Computed values

Formula, Space group, Method, Calculated energy gap [eV]
Cd₃MgGe₂O₈, R-3m, DFT-HSE06, 2.74